Simulation summary

amorphous In-Ga-Zn oxide (In:Ga:Zn = 2:1:2), In atom (bonded to 6 O; 2.61 Å from the defect) at interstitial H (charge -1; as a hydroxyl; nearest metals Zn at 2.6 Å, In at 2.6 Å, In at 2.9 Å, In at 2.9 Å and In at 3.0 Å)
functional: r2SCAN meta-GGA
remark: such values missed their lab check, which had only other elements; a learned potential made the glass; it may ionize in a larger cell; metals trap two of the electrons, and in HSE06 such forms are almost never as stable as charge +1
C_Q (e²qQ/h) of ¹¹⁵In: -91 MHz
η$_Q$: 0.60

hexagonal wurtzite-phase CdSe, space group P6₃mc (No. 186), with Cl on 6.25% of the Se sites (1.1×10^21 cm^-3), ordered doping with neutral centers, lattice parameters constrained to undoped r2SCAN+rVV10 values, excluding spin-orbit coupling
functional: HSE06 on r²SCAN geometries
remark: not checked against measurements
Fermi-surface band velocity as a fraction of the undoped band's, corrected for folding by the dopant superlattice: 1.01
spectral weight of the unfolded band at the Fermi surface: 90 %
fraction of the band's weight on chlorine at the Fermi surface: 4.9 %
projection of the pristine host band onto the atom the dopant replaces, at the Fermi surface: 3.4 %

H$_3$PO$_4$-induced splitting of the Si–N bond in a water-solvated silicon nitride cluster (Si(NH$_2$)$_2$F-NHSiH$_3$), 1 M etchant, 6 more waters treated explicitly, associative channel
functional: PBE0-D3(BJ)/SMD//B3LYP-D4
remark: this method missed its lab check; in ωB97M-V/SMD it lies below a neighboring minimum, so is no barrier from that side
G(TS5) − G(separated reactants) for H transfer at 25 °C: -64.4 kJ/mol

hydrogen-terminated germanium (100)-(2×1) with one hydrogen atom at each end of every dimer, band of the Ge-N stretch of N bonded to two C and Ge (mixed with the motion of the slab's own bonds; the lower in wavenumber of 2 such; one mode per cell) at the reacting site after the step Ge-H* + Hf(NEtMe)4 → Ge-NEtMe* + HfH(NEtMe)3, 1.3 nm² surface cell
functional: rev-vdW-DF2
remark: the product may have lower forms
d$_{avg}$ of the bonds involved in the stretching mode: 1.871 Å

(101) surface of α-cristobalite SiO$_2$ with 4.9 Q³ silanols per nm², reaction Zr-O-H* + Zr(NMe2)4 → Zr-O-Zr(NMe2)3* + HNMe2 (next cycle's ligand exchange; following O-H* + ZrCl4 → O-ZrCl3* + HCl and then O-ZrCl3* + H2O → O-ZrCl2(OH)* + HCl and then O-ZrCl2(OH)* + H2O → O-ZrCl(OH)2* + HCl and then O-ZrCl(OH)2* + H2O → O-Zr(OH)3* + HCl; the grafted Zr is bonded to one O and one OH of the surface), cell area 1.63 nm²
functional: r²SCAN+rVV10
vacuum-aligned highest occupied eigenvalue of the initial slab: -7.68 eV
pre-reaction slab LUMO (vs. vacuum): -1.26 eV
Δμ$_z$ per cell at the TS relative to the surface before reaction (z along the outward normal): -0.08 e Å

polar orthorhombic (Pca21) Hf$_{0.5}$Zr$_{0.5}$O$_2$ with Mg on 6.25% of the cation sites and Ta on 12.5% of the cation sites, σ = 0, single SQS configuration, Hf$_{13}$Zr$_{13}$Ta$_4$Mg$_2$O$_{64}$
functional: HSE06 hybrid DFT
remark: not checked against measurements
computed bandgap (counting any defect levels): 5.16 eV

substitutional gallium (Ga_Hf) near the interface in an amorphous HfO$_2$-on-InGa$_3$Zn$_2$O$_8$ stack, both layers amorphous, 5.8 Å into the amorphous HfO2 from interface 2, at a site bonded to 7 O, Fermi level at the VBM of amorphous InGa3Zn2O8, against α-Ga and hcp Hf
functional: HSE06 hybrid DFT
remark: one site in one model; a hybrid's energy for a metal is a doubtful reference; not checked against measurements
E$_f$ (q = +1): 5.67 eV
E$_f$ (q = 0): 7.54 eV

ZrO$_2$(-111) (monoclinic, fluorinated surface, 18.0 F/nm²), reaction Zr(Me2amd)* + F* + H(Me2amd)(g) → Zr(Me2amd)2* + HF(g) (Me2amd = N,N'-dimethylacetamidinate) at a top Zr atom (originally bonded to 6 F; already out on the surface, 6.4 Å from its lattice site), rebuilt surface structure, A$_{cell}$ = 1.33 nm²
functional: r²SCAN+rVV10
remark: not checked against measurements; includes a rearrangement of the surface; the last uptake includes an O atom's return to its site; the surface has many rebuilt forms, and lower ones may exist; the surface is metastable, as it has a lower form
reaction energy of the ligand uptake step: -0.36 eV

Aurivillius-phase strontium bismuth tantalum oxide in Cmc2$_1$, N interstitial
functional: r2SCAN meta-GGA
d$_{min}$(N–O), q = +5: 1.25 Å
d$_{min}$(N–O), q = +3: 1.24 Å
d$_{min}$(N–O), q = 0: 1.36 Å
d$_{min}$(N–O), q = -1: 1.47 Å
d$_{min}$(N–Ta), q = -3: 2.07 Å

wurtzite gallium mononitride in P6$_3$mc, F dopant on a N site adjacent to a Mn dopant on a Ga site, charge +2, spin 2, about Cs symmetry, nucleus: Ga with 4 N at 1.94 to 1.97 Å, 3.3 Å from the atom with the most spin
functional: HSE06 hybrid DFT
remark: the isotropic part lacks core polarization
isotropic hf interaction constant a of ⁶⁹Ga: 16.6 MHz
b(⁶⁹Ga) (axial hf term, A∥ = a + 2b): 0.97 MHz

N-decorated O vacancy near the interface of amorphous HfO$_2$ on amorphous In$_2$O$_3$, distance from interface 1 into the amorphous HfO$_2$: 2.0 Å
functional: r2SCAN meta-GGA
remark: one site in one model; a lower state of another sort isn't counted; a lower structure may be missing; the defect moves or rebonds away from this site; includes a wider rearrangement of the stack; not checked against measurements
detachment energy of nitrogen as a free atom when the Fermi level lies at midgap of amorphous In$_2$O$_3$: 3.96 eV
energy released on binding a free N atom, with the Fermi level at the conduction-band minimum of amorphous In$_2$O$_3$: 2.84 eV

θ-aluminum(III) oxide, Si dopant on an Al site adjacent to a Si dopant on an Al site, q = 0, point group Cs
functional: PBEsol at r²SCAN's lattice
mean Si–O bond length over 2 bonds for the other of the two Si atoms in the defect: 1.754 Å
mean Si–O distance (one Si of the defect pair to 2 O neighbours): 1.755 Å

AlAs (F-43m) at a substitutional Zn doping level of 6.8×10²⁰ cm⁻³ (Al-site dopant fraction x = 3.12%), periodically repeated neutral dopants, lattice constants fixed at the undoped r2SCAN values, no SOC
functional: r2SCAN meta-GGA
remark: not checked against measurements
computed host bandgap before doping: 1.807 eV

non-crystalline Ga-Zn oxide of metal composition Ga:Zn = 1:2, Zn atom (bonded to 4 O; 3.38 Å from the defect) at interstitial H (charge -1; as H on metal; nearest metals Zn at 1.7 Å, Ga at 1.7 Å, Ga at 2.7 Å, Zn at 2.8 Å and Zn at 3.1 Å)
functional: r2SCAN meta-GGA
remark: such values missed their lab check; a learned potential made the glass; usually not the lowest form at this charge; the sign means little, as η is near 1
⁶⁷Zn quadrupole coupling constant (C_Q): -14.5 MHz
η$_Q$: 0.99

C-type yttrium sesquioxide, Bi dopant on an Y site, at the Y site with 6 O neighbors (average distance 2.28 Å), spin moment 0 μB in the +2 charge state and 1 μB in the +1 charge state
functional: HSE06 hybrid DFT
remark: one charge is never the lowest (negative U); such barriers missed their lab check, and real ones can be far lower
Marcus barrier for electron capture in charge state +2: 1.06 eV

H-decorated O vacancy near the interface of amorphous La$_2$O$_3$ on amorphous SiO$_2$, distance from interface 1 into the amorphous La$_2$O$_3$: 3.1 Å
functional: r2SCAN meta-GGA
remark: one site in one model; the glass itself may hold the carrier; a lower electronic state wasn't relaxed; the same calculation in HSE06 missed its lab check
ε(0/-1) − E$_{VBM}$, a-La$_2$O$_3$: 3.61 eV

short-circuited RuAl/KNbO$_3$/RuAl (001) heterostructure with Ru-terminated RuAl and with KNbO$_3$ in the tetragonal P4mm phase, 16 cation planes thick, ending in NbO2 below and KO above, CsCl-type RuAl strained to fit the film, abrupt single-domain model, at the top electrode
functional: spin-polarized r²SCAN+rVV10 on geometries relaxed without spin
remark: the same calculation in r2SCAN+rVV10 missed its lab check; the electrode is strained by up to 5.8%; sensitive to the k-mesh; carriers spilled into the film in r2SCAN+rVV10, so barriers and fields reflect a pinned band edge, not the interface; includes any change in the interface's bonding
ΔΦ$_B$ for electrons (P away from electrode − P toward electrode): 0.34 eV

the reaction SiCH3* → CH3* + Si* on Sc/Si-terminated ScSi(010) (axes c < a < b)
functional: harmonic transition-state theory on r²SCAN+rVV10//rev-vdW-DF2
remark: the same calculation in rev-vdW-DF2 missed its lab check on barriers
log10 of the rate constant of the forward reaction in s⁻¹ at 200 °C: 8.0
log10 of the rate constant of the forward reaction in s⁻¹ at 300 °C: 9.1
log10 of the rate constant of the forward reaction in s⁻¹ at 400 °C: 9.8
lg(k$_{rev}$/s⁻¹) at 300 °C, site-normalised, unit coverages: 4.6

aqueous conversion of [Zr(C2H3O2)(OH)2(H2O)5]⁺ (dodecahedral, singlet, ligand bound by 1 carboxyl O) to [Zr(C2H3O2)(OH)2(H2O)4]⁺ (dodecahedral, singlet, ligand bound by 2 carboxyl O), balanced by liquid water; ligand, in any protonation state: acetate
functional: LC-ωPBE-D3(BJ)/SMD//B3LYP-D4 with no outer waters
remark: not checked against measurements
standard Gibbs energy change at 25 °C: -18.8 kJ/mol

Ti₁ on 3% biaxially strained (tensile) monolayer WSe$_2$
functional: r²SCAN+rVV10
nearest Se neighbor distance at the minimum-energy binding site: 2.51 Å
elevation above the unadsorbed surface's outermost atom at the energetically lowest site: 1.56 Å
q$_{Bader}$ at the most stable adsorption site: 0.95 e
unsigned Hirshfeld spin moment of the adatom in its ground-state adsorption site: 2.42 μB

the reaction Al(EtCp)Cl2* → AlCl2* + (EtCp)* on Al/Co-terminated CoAl(110)
functional: optB88-vdW//rev-vdW-DF2
remark: the same calculation in rev-vdW-DF2 missed its lab check; an adsorbate's ring lies on the surface, and has nearly left its metal; the program warned about an electronic state
activation energy (E$_a$) relative to the adsorbed reactant state: 0.55 eV

LiF(100), ligand transfer F* + Si(CH3)4 → CH3* + SiF(CH3)3, which hands CH3 to a top Li atom (originally bonded to 5 F), 1.18 nm² cell
functional: HSE06-D3(BJ)//r²SCAN+rVV10
remark: not checked against measurements
binding energy of the reactant on the surface before reaction (negative if bound): -0.51 eV
E$_{rxn}$, isolated reactants to isolated products: 1.90 eV
energy of the adsorbed product state with respect to the separated reactants: 2.39 eV

a regular Ga-O bond near the interface of Al2O3 on Al0.25Ga0.75N(0001), 0.1 Å into the amorphous Al2O3 from interface 1, the Ga face, (0001), of Al0.25Ga0.75N against Al2O3, total charge 0, reaction: Ga-O + H2 → Ga-H + H-O
functional: r2SCAN meta-GGA
remark: one path at one site in one model; not checked against measurements
E$_a$ (forward): 1.01 eV
activation energy of the reverse reaction: 0.46 eV
ΔE = E$_{final}$ − E$_{initial}$: 0.55 eV

wurtzite-phase AlN(0001) film with top and bottom NiAl(110) electrodes shorted together, 8 cation planes thick, CsCl-type NiAl strained to fit the film, abrupt single-domain model, polarized from bottom to top, with one N moved from the film's outermost layer into the electrode at the top interface, one per 42 Å², neutral cell, planes counted from the interface that the polarization points away from
functional: r²SCAN+rVV10
remark: not checked against measurements; the electrode is strained by up to 6.0%
local band energy relative to E$_F$ in cation plane 1, with the defect minus without: -0.05 eV
local band energy relative to E$_F$ in cation plane 2, with the defect minus without: -0.12 eV
local band energy relative to E$_F$ in cation plane 3, with the defect minus without: -0.19 eV
local band energy relative to E$_F$ in cation plane 4, with the defect minus without: -0.25 eV
local band energy relative to E$_F$ in cation plane 5, with the defect minus without: -0.32 eV
local band energy relative to E$_F$ in cation plane 6, with the defect minus without: -0.38 eV